{"formula": "beta-Si3N4", "sg": "P63/m", "case": "interstitial Ir, charge +1, spin 1, about S6 symmetry, nucleus: Ir with 6 N at 2.46 Å and 6 Si at 2.81 Å, part of the defect and with the most spin", "xc": "DFT-HSE06", "remark": "transition-metal guests' couplings missed their lab check; much of the isotropic part may be the PAW potential's error; the PAW potential made test molecules' isotropic parts too large; the orbital term is left out, and may be large; the isotropic part lacks core polarization; in a test radical the isotropic part was over 25% off the all-electron value", "A_iso(¹⁹³Ir) [MHz]": -161}
{"formula": "wurtzite gallium mononitride", "case": "Ge-N pair (Ge_Ga–N_i), spin magnetic moments of 2 and 1 μB in charge states +2 and +1, respectively", "xc": "HISS", "remark": "the pair isn't bound at some charges; this method missed its lab check", "(2+/1+) level relative to the valence band maximum [eV]": 1.50, "(2+/1+) level's depth below the conduction band minimum [eV]": 2.56}
{"formula": "Be on Ta's site in amorphous Ta50N32O18", "case": "mean over sites", "xc": "RPBE on r²SCAN geometries", "remark": "not checked against measurements; a learned potential made the glass", "substitution energy relative to bulk Be and bulk Ta [eV]": 0.21}
{"formula": "reaction Ru(EtCp)(dmpd)* + O* → Ru(CH3C(CH)CHC(CH2)CH3)(EtCp)* + OH* on Ru(10-15) precovered with 5.9 O per nm²", "case": "1.69 nm² cell, dmpd: 2,4-dimethylpentadienyl", "xc": "rev-vdW-DF2", "remark": "the barrier may be far too high, as the path may not begin at the reactant's lowest pose; the layer rearranges into a higher form than its reference, and a lower one may exist; the search may have missed a lower arrangement of the layer", "length of the breaking C-H bond in the transition state [Å]": 1.36, "H-O bond length in the transition state (forming bond) [Å]": 1.22, "magnitude of the TS imaginary frequency with the slab atoms held fixed [cm^-1]": 1196, "net adsorbate charge at the transition state from Bader analysis [e]": -0.67, "zero-point energy correction to the forward activation energy [eV]": -0.18}
{"formula": "amorphous InGaO_x (In/Ga = 1/2)", "case": "O atom (neighbours Ga at 1.83 Å (which has 4 O), Ga at 1.93 Å (5 O), In at 2.11 Å (5 O)), quenched structure 7, no defects, broadening of 1 eV, energy axis shifted so the ZnO peak matches experiment", "xc": "r²SCAN with half a core hole", "remark": "such values missed their lab check; a learned potential made the glass", "O K-edge absorption threshold (taken at a cross-section of 0.25 Mb) [eV]": 532.25, "spectral centroid E_c of the oxygen K-edge absorption in the range 528 to 548 eV [eV]": 539.23, "X-ray absorption peak energy E_p (O K edge, 1st of 4 peaks) [eV]": 534.6, "O K-edge absorption peak energy (2nd of 4 peaks) [eV]": 537.0, "O K-edge absorption peak energy (3rd of 4 peaks) [eV]": 539.4, "energy position of peak 4 of 4 in the O K-edge X-ray absorption near-edge structure [eV]": 545.0}
{"formula": "rhodium monosilicide", "sg": "Pnma", "case": "Cl randomly substituted for Si, Si-site fraction 12%, overall site fraction 6.0/100", "xc": "r²SCAN on PBEsol geometries", "remark": "a cell changed shape, which a film might not allow", "rough proportion of the projected density of states (PDOS) at the Fermi energy due to silicon [%]": 11, "rough proportion of the projected density of states (PDOS) at the Fermi energy due to rhodium [%]": 85, "rough proportion of the projected density of states (PDOS) at the Fermi energy due to chlorine [%]": 4}
{"formula": "elementary step Si3H8* → SiH3SiH2* + SiH3* over the Si termination of NiSi2(111) in the presence of preadsorbed chlorine (8.7 atoms/nm²)", "case": "slab cell with a surface area of 1.15 nm²", "xc": "rev-vdW-DF2", "remark": "this method missed its lab check on clean surfaces' barriers; the surface itself rearranges; no saddle, and the path may rise further", "top of the proposed energy profile, referenced to the adsorbed reactant [eV]": 2.78, "apparent activation energy along the proposed path, relative to the reactant in the gas phase [eV]": 2.41}
{"formula": "atomic O adsorbed on Ir(211) precovered with 1.6 (MeCp) per nm²", "case": "slab cell with a surface area of 1.82 nm²", "xc": "optB88-vdW//rev-vdW-DF2", "remark": "the same calculation in rev-vdW-DF2 missed its lab check on clean surfaces; the clean surface's cell may differ in width", "ΔE_ads relative to the clean surface (positive = weaker adsorption) [eV]": -0.02}